Formula	Space group	Case	Method	Computed Eg [eV]
Zr3Si3N8	Pm	-	HSE	3.00
orthorhombic aluminum orthoniobate (AlNbO4)	Imm2	+2% biaxial strain parallel to (001)	HSE06@PBE	5.68
tetragonal Pb2TiMnO6	P4/mmm	-	RPBE	0.00
monoclinic Ga2Al2SnO8	C2/m	-	r2SCAN+D3(BJ)	3.72